DFT results

compound & space group & case & theory & remark & result \\
\hline
HfSn$_{2}$PtS$_{8}$ & C2/m & - & HSE06 hybrid DFT & - & lowest optical phonon at the zone centre (negative if imaginary) -25.49 cm⁻¹ \\
NaLi$_{2}$Sb & R3m & - & GGA-PBEsol & doubtful & lowest optical phonon at the zone centre (negative if imaginary) 108.6 cm⁻¹ \\
stannite-type Cu$_{2}$CdSnTe$_{4}$ & - & +2.25% [100] uniaxial strain & r2SCAN meta-GGA & - & lowest optical phonon at the zone centre (negative if imaginary) 43.78 cm⁻¹ \\
Tl$_{3}$H$_{2}$F & Immm & under 1.5 GPa pressure & HSE06 hybrid DFT & - & lowest optical phonon at the zone centre (negative if imaginary) -508.1 cm⁻¹ \\
LaZnSi & P$\bar{6}$m2 & biaxially strained by +3% in the (0001) plane & GGA-PBEsol & - & lowest optical phonon at the zone centre (negative if imaginary) 107.9 cm⁻¹ \\
W2Ta2Si7Ge & I4mm & - & r2SCAN meta-GGA & - & lowest optical phonon at the zone centre (negative if imaginary) 140.9 cm⁻¹ \\
Y2In2GaN5 & R-3m & - & GGA-PBEsol & - & lowest optical phonon at the zone centre (negative if imaginary) 61.83 cm⁻¹; mean electronic relative permittivity 9.462; long-wavelength refractive index (mean over directions) 3.076 \\
ordered Mg$_{0.75}$Hg$_{0.25}$S & P$\bar{4}$3m & biaxially strained by +2% in the (110) plane & PBEsol+D4 & - & lowest optical phonon at the zone centre (negative if imaginary) 54.67 cm⁻¹; mean electronic relative permittivity 5.167; long-wavelength refractive index (mean over directions) 2.273 \\